{"formula": "BaZr(BO3)2", "sg": "R-3", "xc": "DFT-HSE06", "formation enthalpy [eV atom⁻¹]": -3.07}